At the PET-MAD-S 1.6 (machine-learned potential) level, Ga₃AlBAs₅ (R3m) (remark: without LO-TO splitting) shows a highest zone-center phonon of 614 cm-1.